Relaxed structures from a DFT study of randomly placed Cl atoms on Si sites in NiSi (Pnma); 6.2 per 100 lattice sites, or 12% of the Si sites

They can include metastable forms, forms that only their symmetry keeps from distorting, and reference structures, such as a clean host or a free molecule. Many lattices were held, and may come from another functional. Learned potentials proposed many of the starting structures, and made any amorphous part.

A periodic cell (12 Cl, 96 Ni and 84 Si atoms), relaxed in PBEsol with the lattice free:
192
Lattice="0.0224 6.633 -11.4232 -10.3187 -6.6798 -5.7183 -10.3026 6.6401 5.7354" pbc="T T T"
Ni -10.208 -0.803 -15.333
Si -11.937 0.71 -14.69
Si -13.814 2.443 -13.862
Cl -9.161 2.597 -13.871
Ni -15.319 4.29 -13.308
Ni -10.278 0.712 -13.095
Ni -5.146 4.221 -13.066
Ni -10.277 4.34 -13.032
Ni -12.722 4.082 -12.727
Ni -12.789 0.834 -12.536
Ni -7.662 0.807 -12.465
Ni -7.63 4.219 -12.41
Si -11.232 -0.912 -11.881
Si -6.101 5.867 -11.851
Si -11.235 2.479 -11.825
Si -6.137 2.465 -11.827
Si -16.372 5.849 -11.837
Si -11.277 5.874 -11.793
Cl -0.975 5.91 -11.821
Cl -14.152 4.141 -11.069
Si -14.395 0.671 -11.019
Si -9.359 -2.467 -10.902
Si -9.366 0.844 -10.946
Si -9.358 4.184 -10.886
Si -4.229 4.165 -10.94
Ni -12.905 -0.976 -10.339
Ni -7.787 -0.798 -10.301
Ni -12.946 2.388 -10.251
Ni -7.799 2.51 -10.32
Ni -7.772 5.848 -10.289
Ni -18.017 5.605 -10.232
Ni -2.652 5.778 -10.236
Ni -12.911 5.947 -10.2
Ni -10.349 -0.777 -9.668
Ni -10.302 -4.061 -9.622
Ni -15.53 1.962 -9.61
Ni -10.383 2.48 -9.633
Ni -5.216 2.516 -9.644
Ni -10.371 5.826 -9.605
Ni -5.199 5.778 -9.645
Ni -15.509 6.081 -9.612
Cl -16.52 4.04 -9.259
Si -11.922 -2.529 -8.999
Si -11.993 0.758 -9.024
Si -6.777 0.849 -9.04
Si -11.968 4.14 -9.006
Si -6.833 4.163 -9.014
Si -1.6 4.157 -8.98
Si -6.757 7.434 -8.982
Si -17.198 7.464 -8.997
Si -11.934 7.516 -8.943
Si -13.831 -0.859 -8.129
Si -8.637 -0.786 -8.137
Si -13.91 2.376 -8.073
Si -8.677 2.473 -8.11
Si -3.544 2.578 -8.147
Si -8.694 5.787 -8.082
Si -3.473 5.778 -8.091
Cl -14.234 9.093 -8.059
Si -8.614 9.1 -8.133
Si -18.931 5.771 -7.995
Si -13.799 5.856 -8.009
Ni -10.179 -2.348 -7.552
Ni -10.274 0.803 -7.518
Ni -5.069 0.819 -7.52
Ni -10.287 4.121 -7.488
Ni -5.126 4.165 -7.511
Ni -4.993 7.376 -7.533
Ni -10.145 10.64 -7.475
Ni -15.444 0.684 -7.41
Ni -10.25 7.495 -7.447
Ni -15.411 4.181 -7.336
Ni -15.475 7.358 -7.329
Ni -12.864 -2.417 -6.83
Ni -7.669 -2.447 -6.823
Ni -12.841 0.781 -6.799
Ni -7.667 0.821 -6.833
Ni -12.868 4.061 -6.839
Ni -7.694 4.122 -6.79
Ni -2.52 4.134 -6.797
Ni -7.721 7.386 -6.841
Ni -7.611 10.874 -6.846
Ni -12.75 7.408 -6.65
Ni -12.79 10.896 -6.691
Ni -18.017 4.143 -6.648
Cl -11.502 -4.343 -6.275
Si -11.221 -0.842 -6.186
Si -6.071 -0.823 -6.219
Si -11.243 2.444 -6.208
Si -16.427 2.452 -6.195
Si -6.081 2.461 -6.234
Si -11.281 5.742 -6.177
Si -6.114 5.813 -6.197
Si -16.44 5.784 -6.087
Si -11.268 9.159 -6.118
Cl -6.282 9.081 -6.046
Si -9.422 -2.468 -5.32
Si -14.514 0.806 -5.269
Si -9.355 0.763 -5.306
Si -4.142 0.79 -5.256
Si -9.37 4.088 -5.286
Si -4.278 4.186 -5.312
Si -9.437 7.429 -5.263
Si -14.498 -2.548 -5.198
Si -14.519 4.135 -5.245
Si -14.487 7.455 -5.159
Si -9.26 10.73 -5.231
Ni -12.902 -0.837 -4.663
Ni -12.924 2.448 -4.66
Ni -7.825 2.38 -4.718
Ni -2.721 2.679 -4.663
Ni -7.871 5.878 -4.654
Ni -7.779 -3.965 -4.63
Ni -7.768 -0.916 -4.646
Ni -18.102 2.503 -4.601
Ni -12.992 5.676 -4.638
Ni -12.993 9.24 -4.639
Ni -12.948 -4.231 -4.526
Ni -7.879 8.883 -4.48
Ni -10.399 -4.422 -4.287
Ni -5.2 2.372 -4.059
Ni -15.446 -0.904 -3.994
Ni -5.244 -0.854 -4.001
Ni -10.352 2.41 -4.017
Ni -15.474 2.554 -3.993
Ni -10.351 5.645 -4
Ni -5.185 5.933 -3.998
Ni -10.334 -0.822 -3.944
Ni -15.509 5.787 -3.907
Ni -10.289 9.236 -3.945
Si -11.842 -2.527 -3.4
Cl -16.874 0.811 -3.351
Si -6.817 0.787 -3.354
Si -11.938 0.816 -3.344
Si -11.953 4.081 -3.325
Cl -6.581 4.125 -3.311
Si -17.124 4.152 -3.324
Si -6.784 -2.444 -3.239
Cl -11.581 7.471 -3.157
Si -6.905 7.323 -3.134
Si -13.717 -0.83 -2.485
Si -8.695 2.359 -2.478
Si -3.552 2.546 -2.459
Si -3.626 -0.889 -2.392
Si -8.634 -0.817 -2.383
Si -13.812 2.47 -2.432
Si -13.834 5.765 -2.393
Si -18.97 2.571 -2.342
Si -8.76 5.803 -2.317
Si -8.559 9.178 -2.294
Ni -10.16 3.984 -1.886
Ni -10.272 0.783 -1.772
Ni -5.135 0.881 -1.79
Ni -15.433 4.128 -1.801
Ni -15.339 0.78 -1.715
Ni -10.199 10.761 -1.719
Ni -20.208 0.759 -1.623
Ni -5.058 4.135 -1.617
Ni -10.074 7.68 -1.565
Ni -17.894 0.789 -1.237
Ni -2.736 0.8 -1.179
Ni -12.865 4.042 -1.15
Ni -12.83 0.821 -1.127
Ni -7.679 0.87 -1.077
Ni -7.71 4.011 -1.132
Ni -12.893 7.639 -1.112
Ni -7.664 7.401 -0.97
Si -16.456 2.462 -0.49
Si -11.238 2.469 -0.499
Si -6.06 2.475 -0.382
Si -6.119 5.731 -0.38
Cl -11.594 5.835 -0.316
Si -11.202 9.209 -0.304
Si -14.504 0.864 0.415
Si -14.629 4.016 0.372
Si -9.337 3.996 0.368
Si -19.218 0.738 0.543
Si -9.397 0.818 0.458
Si -4.246 0.799 0.483
Si -9.306 7.502 0.572
Ni -12.876 2.518 1.043
Ni -7.899 5.653 1.015
Ni -7.78 2.419 1.097
Ni -13.169 5.456 1.194
Ni -15.64 2.416 1.651
Ni -10.307 5.55 1.723
Ni -5.202 2.443 1.799
Ni -10.363 2.481 1.766
Si -6.745 4.134 2.351
Si -11.97 4.057 2.545
Cl -11.497 7.348 2.509
Si -8.667 5.704 3.253

A periodic cell (12 Cl, 96 Ni and 84 Si atoms), relaxed in PBEsol with the lattice free:
192
Lattice="-0.0036 -0.0228 -11.376 -10.26 -10.0269 -0.0236 -10.3 10.0678 0.0169" pbc="T T T"
Cl -9.23 0.843 -10.962
Si -4.15 0.78 -11
Si -9.383 4.284 -10.998
Si -14.437 -5.875 -10.949
Si -9.306 -5.925 -10.862
Si -14.449 -2.463 -10.931
Si -4.181 -2.492 -10.882
Si -19.64 0.832 -10.91
Si -14.477 0.857 -10.927
Si -14.474 4.181 -10.882
Si -9.358 7.542 -10.926
Si -9.311 -2.493 -10.837
Ni -12.889 -4.212 -10.356
Ni -7.82 5.933 -10.355
Ni -7.836 -4.277 -10.326
Ni -2.589 -0.855 -10.287
Ni -18.031 -0.799 -10.332
Ni -12.875 -0.775 -10.31
Ni -7.768 -0.772 -10.293
Ni -18.033 2.443 -10.284
Ni -2.627 2.443 -10.28
Ni -12.916 2.519 -10.268
Ni -12.915 5.921 -10.31
Ni -7.905 2.474 -9.934
Ni -5.154 -4.275 -9.656
Ni -15.443 -4.096 -9.74
Ni -5.148 -0.694 -9.651
Ni -10.512 2.741 -9.738
Ni -10.327 -7.585 -9.612
Ni -10.333 -4.209 -9.642
Ni -15.454 -0.804 -9.638
Ni -10.377 -0.845 -9.598
Ni -5.114 2.317 -9.648
Ni -15.448 2.495 -9.641
Ni -10.333 5.896 -9.613
Ni -10.319 9.17 -9.625
Si -11.914 -5.876 -9.069
Si -6.764 -5.918 -9.059
Si -17.054 -2.492 -9.087
Si -11.885 -2.513 -9.103
Si -17.017 0.83 -8.986
Si -1.607 0.771 -8.996
Si -11.911 0.875 -8.984
Cl -6.524 4.112 -9.047
Si -11.974 4.275 -8.997
Si -11.918 7.545 -8.988
Cl -6.503 -2.543 -8.877
Si -6.79 0.739 -8.834
Si -13.789 -4.182 -8.18
Si -8.641 -7.619 -8.135
Si -8.696 -4.271 -8.083
Si -18.874 -0.838 -8.114
Si -13.762 -0.811 -8.146
Si -3.479 -0.828 -8.083
Si -13.786 2.486 -8.067
Si -3.529 2.468 -8.082
Cl -8.997 2.595 -8.081
Si -13.782 5.859 -8.06
Si -8.671 5.914 -8.057
Si -8.715 -0.753 -8.044
Ni -15.37 -2.582 -7.609
Ni -15.304 4.115 -7.551
Ni -10.131 -9.356 -7.541
Ni -10.195 -5.885 -7.523
Ni -10.213 -2.546 -7.485
Ni -15.304 0.849 -7.475
Ni -4.907 -2.441 -7.376
Ni -10.28 0.796 -7.366
Ni -5.062 0.842 -7.377
Ni -10.294 4.335 -7.377
Ni -10.24 7.592 -7.444
Ni -5.088 4.126 -7.336
Ni -12.734 -2.499 -7.01
Ni -7.679 -6.052 -6.894
Ni -12.863 -5.777 -6.889
Ni -17.943 -2.528 -6.824
Ni -7.749 -2.392 -6.831
Ni -2.544 0.75 -6.823
Ni -12.804 0.831 -6.778
Ni -17.945 0.9 -6.824
Ni -12.796 4.177 -6.799
Ni -12.788 7.546 -6.791
Ni -7.706 4.273 -6.657
Ni -7.531 0.639 -6.618
Si -11.236 -4.23 -6.275
Cl -11.495 -7.493 -6.193
Si -11.225 -0.843 -6.172
Si -16.309 2.497 -6.195
Si -6.116 5.828 -6.187
Cl -6.474 -4.224 -6.128
Si -5.967 -0.889 -6.062
Si -0.926 -0.834 -6.144
Si -11.238 2.547 -6.13
Si -6.113 2.483 -6.097
Si -11.222 5.933 -6.134
Cl -16.324 -0.967 -6.047
Si -9.403 -2.485 -5.292
Si -19.611 0.843 -5.26
Si -14.506 4.15 -5.317
Si -9.247 -5.886 -5.248
Cl -13.997 -2.561 -5.17
Si -4.125 -2.494 -5.214
Si -9.304 0.802 -5.202
Si -4.191 0.833 -5.175
Si -14.432 0.957 -5.187
Si -4.293 4.164 -5.212
Si -9.352 4.25 -5.151
Si -9.379 7.596 -5.215
Ni -18.035 2.487 -4.651
Ni -12.902 5.841 -4.675
Ni -7.742 -0.977 -4.598
Ni -2.595 -0.809 -4.599
Ni -7.794 2.514 -4.625
Ni -12.89 2.612 -4.594
Ni -7.775 5.986 -4.583
Ni -12.79 -4.401 -4.544
Ni -18.052 -0.754 -4.532
Ni -12.863 -0.685 -4.525
Ni -7.835 -4.07 -4.366
Ni -2.697 2.573 -4.443
Ni -10.392 -4.236 -4.165
Ni -5.26 -4.245 -4.131
Ni -15.61 -4.148 -4.06
Ni -10.338 -0.824 -3.951
Ni -10.233 -7.564 -3.895
Ni -5.124 -0.882 -3.892
Ni -10.339 2.525 -3.948
Ni -5.213 2.475 -3.883
Ni -15.472 2.577 -3.911
Ni -10.361 5.93 -3.908
Ni -10.358 9.265 -3.907
Ni -15.473 -0.64 -3.823
Si -6.758 0.775 -3.393
Si -6.773 4.209 -3.372
Si -6.808 -5.924 -3.289
Si -11.817 -2.47 -3.309
Si -17.064 -2.412 -3.265
Si -17.067 0.922 -3.261
Si -11.922 0.919 -3.304
Si -1.653 0.868 -3.267
Si -11.886 4.219 -3.328
Si -11.927 7.576 -3.331
Si -11.803 -5.96 -3.223
Si -6.703 -2.458 -3.191
Cl -14.014 -4.17 -2.478
Si -8.64 2.537 -2.473
Si -8.605 -7.544 -2.378
Cl -9.01 -4.117 -2.381
Si -8.623 -0.873 -2.445
Si -3.425 -0.853 -2.365
Si -18.919 -0.785 -2.391
Si -13.764 2.574 -2.361
Cl -14.165 5.875 -2.384
Si -8.666 5.951 -2.397
Si -13.739 -0.782 -2.337
Si -3.524 2.538 -2.296
Ni -10.201 -9.227 -1.772
Ni -4.992 0.761 -1.846
Ni -15.352 0.896 -1.751
Ni -10.285 0.923 -1.796
Ni -10.218 4.215 -1.812
Ni -10.254 7.584 -1.77
Ni -15.384 -2.35 -1.74
Ni -15.428 4.108 -1.667
Ni -5.133 4.144 -1.732
Ni -10.184 -5.947 -1.646
Ni -5.057 -2.401 -1.64
Ni -10.224 -2.342 -1.647
Ni -7.662 0.751 -1.308
Ni -7.696 4.325 -1.195
Ni -12.733 -2.475 -1.083
Ni -17.94 -2.434 -1.101
Ni -2.463 0.828 -1.076
Ni -17.952 0.862 -1.07
Ni -12.781 0.901 -1.07
Ni -12.79 4.257 -1.074
Ni -7.594 -5.978 -1.033
Ni -12.687 -5.892 -1.024
Ni -7.577 -2.403 -0.964
Ni -12.751 7.597 -1.028
Si -16.338 -0.763 -0.461
Si -11.277 -0.787 -0.499
Si -0.916 -0.849 -0.464
Si -11.298 2.633 -0.527
Si -11.209 5.906 -0.477
Si -6.085 5.898 -0.503
Si -11.182 -7.568 -0.448
Si -11.183 -4.156 -0.448
Si -6.131 -4.195 -0.445
Si -6.044 -0.773 -0.447
Si -16.351 2.487 -0.425
Cl -6.577 2.452 -0.304

A periodic cell (12 Cl, 96 Ni and 84 Si atoms), relaxed in PBEsol with the lattice free:
192
Lattice="5.1653 0.0083 -11.3472 10.3416 6.7005 5.6735 5.1318 -13.3368 -0.0052" pbc="T T T"
Si 6.089 -2.552 -10.893
Ni 7.703 -4.186 -10.269
Ni 7.724 -7.402 -10.238
Ni 7.782 -0.981 -10.195
Ni 10.243 -7.486 -9.585
Ni 10.258 -4.188 -9.594
Ni 4.945 -1.021 -9.59
Ni 10.162 -10.706 -9.515
Si 8.627 -9.109 -8.977
Si 13.828 -9.118 -8.962
Si 8.74 -2.588 -8.951
Si 8.686 0.911 -8.953
Si 8.681 -5.801 -8.924
Si 11.937 -7.524 -8.083
Cl 6.534 -0.835 -8.099
Si 11.903 -0.727 -8.078
Si 11.927 -10.776 -8.041
Si 6.836 -7.444 -8.029
Si 6.822 -4.174 -8.037
Si 11.889 -4.227 -7.985
Ni 10.296 -12.401 -7.42
Ni 15.451 -9.173 -7.36
Ni 10.328 -9.089 -7.433
Ni 10.343 -5.855 -7.384
Ni 5.165 -2.618 -7.384
Ni 10.395 -2.511 -7.422
Ni 10.316 0.777 -7.399
Ni 15.49 -5.875 -7.312
Ni 7.78 -9.123 -6.76
Ni 12.926 -9.133 -6.764
Ni 12.848 -2.332 -6.802
Ni 12.855 -5.975 -6.737
Ni 7.806 -5.813 -6.715
Ni 7.877 -2.63 -6.71
Ni 13.047 0.756 -6.726
Ni 7.816 0.938 -6.711
Ni 18.175 -5.934 -6.594
Ni 12.976 4.272 -6.576
Si 9.379 -10.77 -6.174
Cl 14.235 -4.104 -6.222
Si 9.341 -0.851 -6.167
Si 4.208 -0.836 -6.165
Si 9.371 -7.487 -6.096
Si 14.554 -7.508 -6.086
Si 9.421 -4.181 -6.094
Si 9.348 2.504 -6.119
Si 14.576 2.511 -6.121
Si 14.594 5.831 -6.071
Si 14.598 -0.762 -6.028
Si 6.083 -9.089 -5.251
Si 11.29 0.81 -5.283
Si 11.255 -9.128 -5.244
Si 6.1 -5.808 -5.215
Si 6.108 -2.552 -5.236
Si 11.286 -2.492 -5.204
Si 6.088 0.866 -5.218
Si 16.435 0.879 -5.203
Si 11.236 -5.846 -5.141
Si 16.445 -5.806 -5.117
Si 16.533 -2.371 -5.147
Si 11.272 4.19 -5.144
Ni 7.726 -10.714 -4.651
Ni 7.592 -0.913 -4.709
Ni 7.683 -7.47 -4.595
Ni 12.865 -7.475 -4.593
Ni 7.714 -4.2 -4.576
Ni 17.992 -4.095 -4.603
Ni 2.548 -0.761 -4.576
Ni 12.88 -0.816 -4.57
Ni 12.869 2.433 -4.638
Ni 7.625 2.594 -4.616
Ni 17.994 -7.472 -4.53
Ni 12.833 -4.158 -4.452
Ni 5.058 -0.856 -3.975
Ni 10.309 -0.877 -4.014
Ni 10.306 2.524 -3.984
Ni 10.258 -10.773 -3.946
Ni 5.116 -7.453 -3.918
Ni 10.278 -7.54 -3.927
Ni 15.427 -7.479 -3.863
Ni 5.123 -4.159 -3.907
Ni 10.276 -4.153 -3.886
Ni 15.516 -4.053 -3.868
Ni 15.482 -0.779 -3.852
Ni 15.473 2.511 -3.893
Si 3.537 0.909 -3.404
Si 13.854 -9.175 -3.33
Si 8.655 -9.112 -3.278
Si 8.711 -5.856 -3.287
Si 13.904 -5.786 -3.284
Si 18.984 -5.765 -3.331
Si 3.498 -2.521 -3.302
Si 8.673 -2.468 -3.346
Si 13.856 -2.465 -3.27
Cl 8.878 0.811 -3.311
Si 13.883 0.842 -3.296
Si 13.811 4.093 -3.345
Si 6.789 -10.779 -2.465
Si 6.698 -0.88 -2.476
Si 12.024 2.45 -2.465
Si 6.766 -7.515 -2.37
Si 12.033 -7.518 -2.435
Si 17.126 -7.486 -2.385
Si 6.836 -4.13 -2.399
Si 17.141 -4.101 -2.35
Si 1.724 -0.813 -2.353
Si 12.007 -0.772 -2.419
Si 6.745 2.528 -2.376
Si 11.928 -4.103 -2.325
Ni 10.429 -2.328 -1.852
Ni 5.178 -9.194 -1.77
Ni 10.381 -9.069 -1.791
Ni 10.47 -5.996 -1.842
Ni 5.22 -5.776 -1.764
Ni 15.635 -5.761 -1.793
Ni 5.183 -2.553 -1.767
Ni 15.565 -2.394 -1.766
Ni 5.206 0.822 -1.824
Ni 15.56 0.872 -1.755
Ni 10.422 3.97 -1.832
Ni 10.448 0.858 -1.689
Ni 2.72 0.934 -1.264
Ni 12.955 -5.719 -1.161
Ni 7.685 0.746 -1.162
Ni 13.018 4.139 -1.211
Ni 12.945 -9.289 -1.138
Ni 7.748 -9.169 -1.087
Ni 7.744 -5.898 -1.137
Ni 18.131 -5.802 -1.114
Ni 2.615 -2.559 -1.091
Ni 12.987 -2.389 -1.111
Ni 7.749 -2.304 -1.143
Ni 12.971 0.865 -1.083
Si 9.395 -10.759 -0.549
Si 4.245 -7.464 -0.473
Si 9.352 -7.474 -0.473
Si 14.58 -4.107 -0.548
Si 4.172 -0.868 -0.517
Si 14.58 -0.762 -0.462
Si 4.226 -4.169 -0.438
Cl 9.015 -4.107 -0.353
Si 9.397 -0.772 -0.409
Si 9.308 2.366 -0.44
Si 14.572 2.481 -0.437
Cl 14.145 -7.472 -0.32
Cl 11.434 4.214 0.319
Si 11.218 -9.16 0.396
Si 6.062 -5.886 0.445
Si 11.304 -5.929 0.372
Si 16.51 -5.632 0.441
Si 11.279 -2.412 0.356
Si 6.016 0.813 0.354
Si 6.045 -9.176 0.461
Si 6.067 -2.478 0.467
Cl 1.346 0.806 0.5
Si 11.279 0.854 0.47
Ni 12.839 -4.012 0.918
Ni 7.659 -7.526 1.04
Ni 7.551 -0.722 1.002
Ni 7.605 2.344 0.997
Ni 7.722 -10.691 1.105
Ni 12.89 -0.801 1.061
Ni 12.888 2.454 1.108
Ni 7.492 -4.312 1.214
Ni 12.586 -7.585 1.336
Ni 10.252 -4.323 1.478
Ni 5.075 2.486 1.621
Ni 15.458 -3.972 1.677
Ni 5.057 -0.788 1.741
Ni 10.357 -0.769 1.736
Ni 10.219 -7.474 1.771
Ni 15.599 -7.113 1.832
Ni 10.211 2.34 1.768
Cl 9.098 4.31 2.248
Si 8.597 -5.919 2.431
Cl 13.821 -5.798 2.435
Si 13.862 -2.416 2.354
Si 8.701 0.744 2.354
Si 13.87 0.873 2.384
Cl 8.989 -2.501 2.478
Cl 6.744 2.654 3.178
Cl 11.566 -4.071 3.253
Si 12.067 -0.722 3.283
Si 11.958 2.477 3.289
Si 11.758 -7.499 3.529
Ni 10.375 0.842 3.937
Ni 15.545 -5.765 4.002
Ni 10.435 4.208 4.007
Ni 10.572 -2.193 4.084
Ni 13.07 -2.342 4.64
Ni 12.983 0.892 4.614
Si 14.524 -4.1 5.259
